Simulation summary

UMoB4 (space group Pbam) / r²SCAN / heat of formation: -0.58 eV atom⁻¹
Ga2HgI8Rb (space group P-3, trigonal) / r²SCAN+rVV10 shifted to the HSE06 gap / n_∞: 2.51 / electronic contribution to the dielectric constant: 6.29 / optical constant n at 589 nm: 2.66 / long-wavelength birefringence: 0.624 / birefringence Δn at 589 nm: 0.278 / energy at which direct absorption first reaches 1 per micrometre: 0.72 eV
K3NpCl6 (space group R-3) / r²SCAN+rVV10 / splitting between the top valence band and the next same-spin band: 0.11 eV
MnMoSe4 (space group Cm, monoclinic) / r²SCAN+rVV10 / magnitude of the Mo quadrupole coupling constant: 3.76 MHz / frequency of the uppermost Mo NQR line: 1.01 MHz
Mg6RhAg3 (space group P21/m) / r²SCAN / bulk resistivity times mean free path along the axis where the product is largest: 15.8 ×10⁻¹⁶ Ω m²
SiZnZr (space group P-6m2, hexagonal) / r²SCAN / bulk resistivity times mean free path along the axis where the product is largest: 52.2 ×10⁻¹⁶ Ω m²
AlAs3In2 (space group I-4m2, tetragonal) / r²SCAN+rVV10 / number of electrons in occupied 5s states per In atom: 1.0 / occupied In 5s band centre relative to the VBM: -5.86 eV / number of electrons in occupied 5p states per In atom: 1.7 / number of electrons in occupied 3p states per Al atom: 1.7 / number of electrons in occupied 4s states per As atom: 1.5 / occupied As 4s band centre relative to the VBM: -10.73 eV
GdCuSn (space group P63mc) / HSE / computed energy band gap: 0.00 eV
S2Sb2Te (space group C2/m, monoclinic) / HSE / computed energy band gap: 0.91 eV
Br8In3Na3Pb (space group R-3m, rhombohedral) / r²SCAN+rVV10 / heat of formation: -1.18 eV atom⁻¹
AgMnPt6 (space group P4/mmm, tetragonal) / r²SCAN / electric field gradient (EFG) V_zz at manganese nuclei: -0.65 ×10²¹ V/m² / EFG asymmetry (Mn): 0.00 / magnitude of the Mn quadrupole coupling constant: 5.18 MHz / frequency of the uppermost Mn NQR line: 1.55 MHz / electric field gradient (EFG) V_zz at silver nuclei: 1.11 ×10²¹ V/m² / EFG asymmetry (Ag): 0.00
W2Ru3Ga (space group P4/mmm) / r²SCAN / density of states at the Fermi level: 0.73 per eV per atom
Er3Ru4Si12 (space group Cmce, orthorhombic) / r²SCAN / Bader partial charge averaged over Er sites: 1.67 e / Bader partial charge averaged over Ru sites: -1.16 e / Bader partial charge averaged over Si sites: -0.03 e
C16H12N6O6 (space group P21/c, monoclinic) / r²SCAN+rVV10 / electron effective mass along the a axis: 2.7 m_0 / electron effective mass along [010]: 3.9 m_0
RhPdPt2 (space group P4/mmm) / r²SCAN / Θ_CW: 196 K
Ag3MgZn3 (space group P63/m, hexagonal) / r²SCAN / electric field gradient (EFG) V_zz at magnesium nuclei: -0.27 ×10²¹ V/m² / EFG asymmetry (Mg): 0.00 / magnitude of the Mg quadrupole coupling constant: 1.30 MHz / frequency of the uppermost Mg NQR line: 0.391 MHz / electric field gradient (EFG) V_zz at silver nuclei: 2.81 ×10²¹ V/m² / EFG asymmetry (Ag): 0.96
Mn2Pd2PtAu2 (space group C2/m) / r²SCAN / bulk resistivity times mean free path along the axis where the product is largest: 26.5 ×10⁻¹⁶ Ω m²
GaGe2PtSr (space group I-4m2, tetragonal) / r²SCAN / heat of formation: -0.59 eV atom⁻¹
Rb4Pa3Si4O17 (space group C2/m) / r²SCAN / magnetic polarization J: 0.024 T / spin polarisation at the Fermi level: 100 %
Ni2P3V (space group Pmc21, orthorhombic) / r²SCAN / optical absorption per unit volume of a small spherical particle in water between 400 and 700 nm: 12 μm²/μm³ / optical absorption per unit volume of a small spherical particle in water between 700 and 1350 nm: 5.2 μm²/μm³
Ba3Pd7B2 (space group R-3m) / r²SCAN / imaginary part of the interband dielectric function at 3 eV: 13 / imaginary part of the interband dielectric function at 5 eV: 5.8
ScInTe3 (space group Cmc21) / r²SCAN+SOC / valence-band spin splitting: 0.00 meV / VB spin-splitting coefficient α: 0.14 eV Å / SOC-induced conduction-band spin splitting: 6 meV / linear spin-splitting coefficient of the conduction band: 0.35 eV Å
C13H14CuN2O6 (space group P-1, triclinic) / HSE / maximum absolute local magnetic moment on Cu (atomic-sphere integration): 0.71 Bohr magnetons
Ga4Ni3PtY2 (space group P-4m2, tetragonal) / r²SCAN / shortest Ni–Ga bond length: 2.33 Å / shortest Pt–Ga bond length: 2.47 Å / shortest Y–Ni bond length: 3.04 Å
Cr2LiO6V (space group R3, rhombohedral) / r²SCAN+U shifted to the HSE06 gap / computed absorption onset energy minus bandgap: 0.06 eV / energy at which direct absorption first reaches 10 per micrometre: 2.68 eV / α_direct at λ = 589 nm: 0.00 per μm / ideal PCE at 0.5 μm absorber thickness (direct transitions only): 10.9 %
Se2S (space group C2) / r²SCAN+rVV10 / first-order pressure coefficient of the electronic gap: -189 meV/GPa / computed band-gap deformation potential dE_g/d ln V: 2.54 eV / computed logarithmic volume derivative of the minimum direct bandgap: 3.16 eV / bulk modulus of elasticity: 13.4 GPa
InScZr2 (space group I4/mmm, tetragonal) / r²SCAN / imaginary part of the interband dielectric function at 3 eV: 14 / imaginary part of the interband dielectric function at 5 eV: 6.4
iron monoantimonide (FeSb) (space group Pmma, orthorhombic) / r²SCAN+rVV10 / shortest Fe–Sb bond length: 2.53 Å / shortest Fe–Fe distance: 2.54 Å
Bi2LiO6Tl (space group R3, rhombohedral) / r²SCAN / number of electrons in occupied 6p states per Bi atom: 1.2 / occupied Bi 6p band centre relative to the VBM: -4.28 eV / number of electrons in occupied 2p states per O atom: 5.0 / occupied O 2p band centre relative to the VBM: -2.75 eV
RbMoCl6 (space group C2/c) / r²SCAN+U+rVV10 / VB effective density of states at 300 K: 7e+19 cm^-3 / splitting between the top valence band and the next same-spin band: 0.17 eV / E_VBM − E_VBM(opposite spin): 0.64 eV
Bi2O5Sr2 (space group P21/c, monoclinic) / r²SCAN / average QTAIM atomic volume of Sr: 17.2 Å^3 / average QTAIM atomic volume of Bi: 20.9 Å^3 / average QTAIM atomic volume of O: 15.7 Å^3
CsBaTa6Cl18 (space group P-31c) / r²SCAN+rVV10 / volume: 25.2 A^3/atom